First-principles data

HSE06 ΔSCF on r²SCAN geometries run on amorphous In-Ga-Zn-O (In:Ga:Zn = 5:1:6), In atom (with a share of the trapped electrons; neighbours O at 2.14, 2.20, 2.24 and 2.36 Å; H at 2.03 Å; nearest metal In at 2.89 Å; 1.85 Å from the defect) at an O vacancy with one H 2.6 Å away (charge -1; as H on metal; the missing O was bonded to 2 In and 2 Zn; the metals nearest to the vacant site are In at 1.6 Å, In at 1.9 Å, Zn at 2.6 Å, Zn at 2.7 Å and Zn at 2.9 Å) (remark: not checked against measurements; a learned potential made the glass; it may ionize in a larger cell; metals trap two of the electrons, and in HSE06 such forms are almost never as stable as charge +1; without the cell's charged background, about 0.2 eV higher per unit of positive charge) finished: core-level In 3d binding-energy shift (relative to its element's mean in the defect-free film) = -0.36 eV